Simulation summary

Fr₂LiTlCl₆ (Fm3̄m) was studied in DFT-r2SCAN, where its r2SCAN-calculated gap in the absence of spin-orbit effects equals 2.05 eV. Ag2Se2O7 (P-1) was studied in DFT-r2SCAN, where its r2SCAN-calculated gap in the absence of spin-orbit effects equals 1.27 eV. Ca₄ZrN₄ (P1̄) was studied in DFT-r2SCAN, where its r2SCAN-calculated gap in the absence of spin-orbit effects equals 1.63 eV. Within DFT-r2SCAN, C26H14Cl2N2O4 (P-1) is found to have a r2SCAN-calculated gap in the absence of spin-orbit effects of 1.06 eV.